DFT results

When Sn (Fm-3m) is calculated with LDA, the density of states within about 0.2 eV of the Fermi energy is 0.509 states/eV per atom and the Fermi velocity averaged over the Fermi surface is 15.61 10⁵ m/s. When the (11-20) surface of delafossite PdCoO2 (R-3m) (4.2 Å film) is calculated with LDA, the density of states within about 0.2 eV of the Fermi energy is 0.845 states/eV per atom. We ran PBEsol on a (10-10) film of Mg2PtSi (about 7 Å thick (on the ordered crystal's own axes)) and found that its density of states within about 0.2 eV of the Fermi energy is 0.456 states/eV per atom. We ran PBEsol on the (110) surface of Co (Fm-3m) (12.2 Å film) (remark: doubtful) and found that its density of states within about 0.2 eV of the Fermi energy is 2.568 states/eV per atom. We ran PBE on TiMo<sub>4</sub> (Fmmm, #69) and found that its density of states within about 0.2 eV of the Fermi energy is 0.825 states/eV per atom. When the (100) surface of PtCu<sub>6</sub> (C2/m, #12) (8.6 Å thick film) is calculated with PBEsol, the density of states within about 0.2 eV of the Fermi energy is 0.373 states/eV per atom. We ran PBEsol on beta-Tl (remark: doubtful) and found that its density of states within about 0.2 eV of the Fermi energy is 0.480 states/eV per atom. We ran AM05 on the (100) surface of Ca<sub>2</sub>CuO<sub>2</sub>Cl<sub>2</sub> (I4/mmm, #139) (7.6 Å thick film) and found that its density of states within about 0.2 eV of the Fermi energy is 0.323 states/eV per atom. We ran PBEsol on the (110) surface of CoCuAl<sub>2</sub> (P4/mmm, #123) (8.1 Å thick film) and found that its density of states within about 0.2 eV of the Fermi energy is 0.524 states/eV per atom, its spin polarisation of the electronic states near the Fermi level is -8.18 % and its largest local magnetic moment (spin contribution) is 0.320 μ_B. We ran PBE+D4 on the (110) surface of Li3Ag2 (P4/mmm) (8.9 Å film) (remark: doubtful) and found that its density of states within about 0.2 eV of the Fermi energy is 0.319 states/eV per atom. When a film with its surfaces parallel to the (10-10) planes of NiAs (~9 Å thick, outermost As replaced by Bi) is calculated with PBEsol, the density of states within about 0.2 eV of the Fermi energy is 0.732 states/eV per atom. We ran PBEsol on the (11-20) surface of Li<sub>2</sub>F (P-3m1, #164) (5.8 Å thick film) and found that its density of states within about 0.2 eV of the Fermi energy is 0.146 states/eV per atom. When the (100) surface of HfPtGe<sub>2</sub> (Pmn2<sub>1</sub>, #31) (7.7 Å thick film) is calculated with PBEsol, the density of states within about 0.2 eV of the Fermi energy is 0.675 states/eV per atom. We ran revPBE on Sr2LaTaAs4 (C2/m) and found that its density of states within about 0.2 eV of the Fermi energy is 0.200 states/eV per atom. We ran PBEsol on the (100) surface of HfCoNiSi2 (I-4m2) (3.7 Å film) and found that its density of states within about 0.2 eV of the Fermi energy is 0.578 states/eV per atom. When a free-standing 2D crystal of Zr<sub>2</sub>TiSSe<sub>5</sub> (Cm, #8) (2-layer stack) is calculated with LDA (remark: doubtful), the density of states within about 0.2 eV of the Fermi energy is 0.138 states/eV per atom. We ran PBE on a film with its surfaces parallel to the (100) planes of MnP (approximately 8 Å thick) and found that its density of states within about 0.2 eV of the Fermi energy is 0.798 states/eV per atom, its spin polarisation of the electronic states near the Fermi level is -7.39 % and its largest local magnetic moment (spin contribution) is 2.219 μ_B. We ran revPBE on the (110) surface of FeCoO2 (P4/mmm) (6.3 Å film) (remark: not the ground state) and found that its density of states within about 0.2 eV of the Fermi energy is 0.908 states/eV per atom, its spin polarisation of the electronic states near the Fermi level is -90.27 % and its largest local magnetic moment (spin contribution) is 3.740 μ_B. When the (010) surface of W2GeSi3 (Amm2) (4.6 Å film) is calculated with PBEsol, the density of states within about 0.2 eV of the Fermi energy is 0.841 states/eV per atom. We ran PBE on TaRe2 (I4/mmm) and found that its density of states within about 0.2 eV of the Fermi energy is 0.669 states/eV per atom and its Fermi velocity averaged over the Fermi surface is 6.381 10⁵ m/s. We ran PBEsol on ordered NiS<sub>0.5</sub>Se<sub>0.5</sub> (P-6m2, #187) and found that its density of states within about 0.2 eV of the Fermi energy is 0.622 states/eV per atom, its Fermi velocity averaged over the Fermi surface is 3.846 10⁵ m/s, its G<sub>H</sub> is 17.80 GPa, its Hill Young's modulus E<sub>H</sub> is 51.35 GPa, its second-order elastic constant C<sub>11</sub> is 192.0 GPa and its second-order elastic constant C<sub>12</sub> is 142.1 GPa. When RuCuAl<sub>4</sub> (P4/mmm, #123) is calculated with r2SCAN, the density of states within about 0.2 eV of the Fermi energy is 0.463 states/eV per atom. When the (010) surface of Fe<sub>3</sub>CoPdNi (Cm, #8) (5.4 Å thick film) is calculated with r2SCAN, the density of states within about 0.2 eV of the Fermi energy is 0.791 states/eV per atom, the spin polarisation of the electronic states near the Fermi level is -68.48 % and the largest local magnetic moment (spin contribution) is 3.197 μ_B. We ran optB88-vdW on CdI2-type CoO<sub>2</sub> (remark: doubtful: the pseudopotential, basis or grid may have caused an error) and found that its density of states within about 0.2 eV of the Fermi energy is 0.884 states/eV per atom, its spin polarisation of the electronic states near the Fermi level is -50.78 % and its largest local magnetic moment (spin contribution) is 0.574 μ_B. When the (10-10) surface of FeCo<sub>2</sub>Si<sub>6</sub> (P-3m1, #164) (9.8 Å thick film) is calculated with PBE (remark: doubtful), the density of states within about 0.2 eV of the Fermi energy is 0.646 states/eV per atom. We ran r2SCAN on Si<sub>3</sub>CSn<sub>2</sub> (Imm2, #44) and found that its density of states within about 0.2 eV of the Fermi energy is 0.113 states/eV per atom. When a film with its surfaces parallel to the (100) planes of AgIn (~7 Å thick, indexed on the ordered crystal's axes, outermost In replaced by Bi) is calculated with PBEsol (remark: doubtful), the density of states within about 0.2 eV of the Fermi energy is 0.391 states/eV per atom. We ran r2SCAN on the (010) surface of CoFe (Cmme, #67) (7.9 Å thick film) and found that its density of states within about 0.2 eV of the Fermi energy is 0.669 states/eV per atom, its spin polarisation of the electronic states near the Fermi level is -63.41 % and its largest local magnetic moment (spin contribution) is 2.892 μ_B. When NbCu (P6<sub>3</sub>/mmc, #194) is calculated with PBE (remark: doubtful), the density of states within about 0.2 eV of the Fermi energy is 0.601 states/eV per atom and the Fermi velocity averaged over the Fermi surface is 2.839 10⁵ m/s. We ran PBE+D3(BJ) on a sheet of VPtSSe3 (Pm) (1 layer) and found that its density of states within about 0.2 eV of the Fermi energy is 0.442 states/eV per atom, its spin polarisation of the electronic states near the Fermi level is 51.13 % and its largest local magnetic moment (spin contribution) is 1.032 μ_B. We ran PBE on the (110) surface of HfZrCN (P4/mmm, #123) (6.9 Å thick film) and found that its density of states within about 0.2 eV of the Fermi energy is 0.249 states/eV per atom. When the (110) surface of TaWO<sub>4</sub> (I4<sub>1</sub>md, #109) (9.8 Å thick film) is calculated with PBEsol, the density of states within about 0.2 eV of the Fermi energy is 0.293 states/eV per atom.